ordered Rb0.5K0.5NaS (space group P4mm); HSE06 (remark: doubtful: it includes the strain energy of another functional's geometry); KNaS–RbNaS mixing energy (P4/nmm endmembers as reference) 3.610 meV atom⁻¹